Simulation summary

| formula | space group | case | functional | remark | result |
|---|---|---|---|---|---|
| Ti2MoC3 (titanium molybdenum carbide) | Pnma | - | LDA | - | near-Fermi-level density of states (DOS, window half-width ≈ 0.4 eV) 0.346 states/eV per atom |
| Sr2Sn2Bi | Cmmm | (110) surface, 4.4 Å film | HISS | - | calculated band-gap energy 0.00 eV |
| intermetallic InNiSn | F-43m | neutral tin on the indium site, 24-atom supercell | HSEsol | - | near-Fermi-level density of states (DOS, window half-width ≈ 0.4 eV) 0.297 states/eV per atom |
| intermetallic Au2Al | Cmc21 | (010) surface plane, slab thickness = 4.4 Å | r2SCAN | - | average nearest-neighbor distance ⟨dNN⟩ 2.535 Å; vertical distance between the film's topmost and bottommost nuclei 2.834 Å; shortest interatomic distance 2.509 Å |
| Ga8Te3Se4S | Pm | neutral missing tellurium atom (site 3 of 3), 32-atom supercell | DD-r2SCANH | - | calculated largest gap near EF 1.049 eV; calculated HOMO-LUMO gap 1.049 eV |
| Pb2Sn4TeSSe4 | Cmmm | - | HSE06 | - | calculated band-gap energy 0.00 eV |
| Au4Si | C2221 | (001) surface, 3.9 Å film | HSE06 | doubtful | WF 4.67 eV |
| W2Si (tungsten silicide) | Fddd | (010) surface plane, slab thickness = 6.3 Å | r2SCAN | - | average nearest-neighbor distance ⟨dNN⟩ 2.501 Å; vertical distance between the film's topmost and bottommost nuclei 4.860 Å; shortest interatomic distance 2.441 Å |
| β-Ga2Se3 | Cc | Cu substituting for Ga (site 2 of 2), 1 in 12 | PET-OMat-S (machine-learned potential) | - | energy of substitution 1.88 eV |
| intermetallic CaMg4Ir | Pmma | cobalt replacing iridium, 1 in every 4 substituted | r2SCAN | - | cell length a 8.654 Å; lattice constant b 4.228 Å; c-axis length 7.507 Å; avg. dopant–NN distance (9 neighbors) 2.718 Å; atomic volume change ΔΩ/Ω0 -0.764 % |
| MgY2Ag5 | I4/mmm | neutral Ag-on-Mg antisite, 32-atom cell | HSE06 | - | near-Fermi-level density of states (DOS, window half-width ≈ 0.4 eV) 0.422 states/eV per atom |
| hR24-tungsten triboride | R-3m | (10-10) surface plane, slab thickness = 6.0 Å | r2SCAN+SOC | - | near-Fermi-level density of states (DOS, window half-width ≈ 0.2 eV) 0.341 states/eV per atom |